Calculated properties

Calculations on GaLuCsF₇ [Amm2] with SevenNet-0 (machine-learned potential) yield a min. optical phonon freq. at Γ (imag. as negative) of 52.14 1/cm.

With mBEEF, we obtain for ordered Mg₀.₅Cd₀.₅Se₀.₅Te₀.₂₅S₀.₂₅ [P1] a formation energy from the elements of -1.01 eV atom⁻¹.

Calculations on ordered In₀.₇₅Ga₀.₂₅P₀.₇₅Sb₀.₂₅ [Pmm2] with MACE-MPA-0 (machine-learned potential) yield an incompressibility of 57 GPa.

With HSE06+D3(BJ), we obtain for AgC2SeSO6F6 [P1] a computed band-gap energy of 0.00 eV.

Calculations on Al2AsSb [P-4m2] (-1.5% uniaxial strain along [110]) with MS2 yield an atomic volume of 25.9 Å³ per atom.

With PBEsol, we obtain for ordered Sn₀.₅Ge₀.₁₂₅Si₀.₃₇₅ [Pmm2] a formation energy from the elements of 0.12 eV atom⁻¹.

Calculations on SnHf₃ [Pm3̄n] with HSE06 yield a density of states within about 0.4 eV of the Fermi energy of 0.911 states/eV per atom.

With HSE06, we obtain for NiCoZrSi₂ [I4̄m2] (uniaxially strained by +2% along [001]) a net magnetization of 0.33 μB per atom.

With r²SCAN, we obtain for Sn₂Ca [P3̄m1] (ε = +4.5% along [112̄0], all other strain components zero) (remark: without LO-TO splitting) a highest phonon wavenumber at q = 0 (without LO–TO splitting) of 161 1/cm.

With MS-B86bl, we obtain for L12 Ni₃Au an atomic volume of 12.2 Å³ per atom.

Calculations on ordered MgZn₀.₅Cd₀.₅PtO₄ [Imm2] (ε = +1% along [010], all other strain components zero) with r²SCAN yield a computed E_g^dir of 1.389 eV.

Calculations on BaSr2Cu [P4mm] with PET-OMAD-S (machine-learned potential) yield a Voigt–Reuss–Hill shear modulus of 8.81 GPa, an isotropic Young's modulus in the Voigt–Reuss–Hill (VRH) scheme of 22.39 GPa, an elastic tensor component C11 of 40.12 GPa, an elastic tensor component C12 of 3.78 GPa, an elastic tensor component C13 of 7.57 GPa and an elastic tensor component C33 of 29.23 GPa.